Simulation summary

Q: What does r²SCAN give for the (010) surface of Au4Al (Cmmm) (14.6 Å film)?
A: The surface energy γ is 1.04 J/m².

Q: What does PBEsol give for intermetallic Ag$_{3}$InGa$_{3}$ (P6$_{3}$/mmc)?
A: The bulk modulus B$_{0}$ is 76 GPa.

Task: estimate the r²SCAN result for the (111) surface plane of AuCu3-type YbSn$_{3}$ (5.3 Å slab) (remark: 4f levels left out).
Answer: calculated band gap 0.00 eV

Task: estimate the r²SCAN result for the (110) surface plane of Rb$_{3}$RhH$_{6}$ (rubidium rhodium hydride) (Fm$\bar{3}$m) (12.2 Å slab).
Answer: IP 3.65 eV

Task: estimate the r²SCAN+SOC result for the (11-20) surface of CaHgI2 (R-3m) (19.7 Å film) (remark: doubtful: it includes the strain energy of another functional's geometry).
Answer: surface energy γ 0.17 J/m²

Task: estimate the HSE06 result for As$_{\mathrm{N}}$ (site 2 of 3) in Hf$_{4}$Zr$_{2}$CN$_{5}$ (C2/m) (1 in every 15 substituted).
Answer: substitution energy 4.70 eV

Task: estimate the SCAN result for Zr$_{3}$Ti$_{3}$GeSi$_{2}$ (P31m).
Answer: density of states within about 0.4 eV of the Fermi energy 0.716 states/eV per atom

Q: What does PBEsol give for the (010) surface plane of Na$_{2}$AgCl$_{3}$ (sodium silver chloride) (Immm) (11.1 Å slab)?
A: The EA is 2.77 eV.

Q: What does rev-vdW-DF2 give for a sheet of SbSe (C2/m) (1 layer)?
A: The energy of cleavage is 0.37 J/m².

Q: What does r²SCAN+D3(BJ) give for a neutral Sn-on-Se antisite (site 2 of 2) in La4SnSbSe2 (P2/m) (32-atom cell)?
A: The density of states within about 0.4 eV of the Fermi energy is 0.305 states/eV per atom.

Q: What does r²SCAN give for Sc$_{4}$InAl$_{2}$N$_{7}$ (scandium indium aluminum nitride) (Cm)?
A: The cell parameter a is 13.58 Å, the unit cell dimension b is 3.116 Å and the length of lattice vector c is 7.659 Å.

Task: estimate the PBEsol result for the (101) surface of CaCoSb2 (P4/nmm) (7.8 Å film).
Answer: work function 4.22 eV

Task: estimate the r²SCAN result for a thin (110)-oriented layer of intermetallic Y$_{2}$PtIn (approximately 10 Å thick, indexed in the ordered unit cell, with Cd on the outermost In sites).
Answer: work function 3.37 eV

Task: estimate the MS-PBEl result for Sc$_{4}$Ti$_{4}$Si$_{3}$Ge (I4mm) (remark: doubtful: it includes the strain energy of another functional's geometry).
Answer: ΔE$_{f}$ -0.69 eV per atom

Q: What does rVV10 give for HfSn$_{2}$S$_{4}$Se$_{2}$ (C2/m)?
A: The lowest ω$_{opt}$(Γ) (< 0 if imaginary) is 23.38 1/cm.

Task: estimate the PBEsol result for the (100) surface of Hf2Nb3C2N3 (C2/m) (9.2 Å film).
Answer: work function 4.52 eV

Task: estimate the HSE03 result for Y$_{\mathrm{La}}$ (next to 6 Te) in La$_{4}$Te$_{3}$S (R$\bar{3}$m) (1 in every 16 substituted).
Answer: density of states within about 0.4 eV of the Fermi energy 0.497 states/eV per atom

Q: What does SevenNet-0 (machine-learned potential) give for Ge$_{\mathrm{In}}$ (8-fold site) in intermetallic Sr$_{3}$Mg$_{2}$In$_{9}$ (C2/m) (1 in every 18 substituted)?
A: The substitution energy is 0.11 eV.

Task: estimate the HISS result for P substituting for O (2-fold site) in InSeO3F (P21/m) (1 in 12).
Answer: calculated max. energy gap near E$_{F}$ 2.474 eV, calculated energy of the lowest unoccupied state relative to the highest occupied state 2.474 eV, total magnetization of the cell 1 Bohr magnetons and highest spin magnetic moment among all atomic sites 0.467 Bohr magnetons

Q: What does HSE06 give for intermetallic Au$_{3}$Cu$_{2}$Zn$_{3}$ (P$\bar{6}$2m)?
A: The density of states within about 0.4 eV of the Fermi energy is 0.252 states/eV per atom.

Q: What does r²SCAN give for Hf$_{2}$Nb$_{3}$TiC$_{6}$ (hafnium niobium titanium carbide) (C2/m)?
A: The cell parameter a is 10.59 Å, the unit cell dimension b is 3.185 Å, the length of lattice vector c is 9.029 Å, the density ρ is 9.118 g/cm3, the average nearest-neighbor distance ⟨d$_{NN}$⟩ is 2.225 Å and the interaxial angle β in the conventional cell is 115.4 deg.

Task: estimate the PBEsol result for intermetallic Au$_{2}$AgPd$_{7}$Sn$_{2}$ (Cm).
Answer: mean separation ⟨d⟩ between silver and its 12 closest neighbors 2.845 Å and mean separation ⟨d⟩ between palladium and its 12 closest neighbors 2.835 Å

Task: estimate the PBEsol result for the (010) surface of Sr2PtZn (Amm2) (8.9 Å film) (remark: doubtful).
Answer: density of states within about 0.2 eV of the Fermi energy 0.514 states/eV per atom

Task: estimate the r²SCAN+rVV10+SOC result for Sb$_{\mathrm{S}}$ in 1T-PtS$_{2}$ (8.33% Sb substitution).
Answer: calculated energy of the lowest unoccupied state relative to the highest occupied state 0.000 eV

Task: estimate the PBEsol result for Bi$_{\mathrm{As}}$ (next to 3 Ga and 1 In) in InGaAs$_{2}$ (indium gallium arsenide) (Pmm2) (1 in every 12 substituted).
Answer: substitution energy 0.87 eV

Task: estimate the HSEsol result for neutral Va$_{\mathrm{Pd}}$ in Zr$_{2}$PdSi$_{2}$ (zirconium palladium silicide) (Immm) (35 atoms/cell).
Answer: density of states within about 0.4 eV of the Fermi energy 0.488 states/eV per atom

Q: What does SG4 give for Te substituting for As (next to 3 Al and 1 In) in In5Al3As2Sb6 (Pm) (1 in 4) (remark: doubtful)?
A: The substitution energy is 0.34 eV.

Task: estimate the r²SCAN result for a neutral S vacancy (2-fold site) in GaAlS2Se (Cm) (30-atom cell, from the pure elements).
Answer: formation enthalpy 2.18 eV

Q: What does r²SCAN+D3(BJ)-ATM+SOC give for Ga$_{\mathrm{Al}}$ (3-fold site) in intermetallic BaSr$_{4}$InAl$_{5}$ (P$\bar{6}$m2) (1 in every 20 substituted)?
A: The density of states within about 0.4 eV of the Fermi energy is 0.546 states/eV per atom.

Q: What does BEEF-vdW give for the (110) surface plane of intermetallic MgCoZn$_{12}$ (C2/m) (11.7 Å slab)?
A: The density of states within about 0.2 eV of the Fermi energy is 0.328 states/eV per atom.

Task: estimate the rev-vdW-DF2 result for neutral Va$_{\mathrm{Al}}$ in intermetallic Y$_{8}$GaAl$_{2}$ (P$\bar{1}$) (33 atoms/cell).
Answer: density of states within about 0.4 eV of the Fermi energy 1.179 states/eV per atom

Task: estimate the r²SCAN result for a thin (11$\bar{2}$0)-oriented layer of SrAlSiH (approximately 8 Å thick, with Cl on the outermost H sites).
Answer: EA 3.56 eV